First-principles data

[r²SCAN+rVV10//rev-vdW-DF2] reaction Ta(N(CH3)2)5(g) + (CH3)3CNH2(g) → TaN(s) + CH3C(CH2)CH3(g) + 5/2 C2H2(g) + 5 HCN(g) + 23/2 H2(g) (remark: this method missed its lab check, putting depositions too far uphill): electronic reaction energy = 19.48 eV, reaction free energy with each gas at 1 bar (200 °C) = 4.39 eV, reaction free energy with each gas at 1 bar (300 °C) = 1.88 eV, reaction free energy with each gas at 1 bar (400 °C) = -0.66 eV
[r²SCAN + T-matrix and Boltzmann transport] magnesia (MgO) in Fm-3m, Zr_Mg, 1 × 10²⁰ cm⁻³ defects in the +1 charge state, 1 unpaired electron each, excluding scattering by free carriers (remark: this method missed its lab check on dopants that give free carriers; the defect's scattering is probably a little low; leaves out scattering by the defect's spin or reorientation): mean phonon-defect scattering rate (2 THz) = 1.1 ns⁻¹, mean phonon-defect scattering rate (3 THz) = 5.9 ns⁻¹, mean phonon-defect scattering rate (4 THz) = 30 ns⁻¹, mean phonon-defect scattering rate (6 THz) = 180 ns⁻¹, mean phonon-defect scattering rate (8 THz) = 92 ns⁻¹, mean phonon-defect scattering rate (12 THz) = 170 ns⁻¹
[BEEF-vdW on rescaled rev-vdW-DF2 geometries] one Zr atom filling a single Si vacancy 0.6 Å beneath the Co/Si-terminated (100) facet of CoSi (remark: the same calculation in rev-vdW-DF2 missed its lab check on pure metals; the clean slab may be magnetic): substitution energy (Zr taken from solid Zr, Si returned to solid Si) = 0.32 eV
[r²SCAN+rVV10] hydroxylated (010) face of beta-Ga2O3 bearing 5.8 terminal and 5.8 bridging OH groups per square nanometer, surface O atom (bonded to H and Ga, and to Zr of the adsorbate; 0.2 Å below the adsorbate-free surface's top heavy atom) beside the adsorbed product of the step O-H* + ZrCp(NMe2)3 → O-Zr(C5H5)(NMe2)2* + HNMe2, 0.73 nm⁻² coverage (remark: the product may have lower forms): bond length O-H = 0.96 Å, bond length O-Ga = 1.90 Å, bond length O-Zr (to the adsorbate) = 2.23 Å